First-principles data

## ZrZn2Al (P4/mmm)
DFT-PBEsol results
lowest optical phonon at the zone centre (negative if imaginary): 128.4 cm⁻¹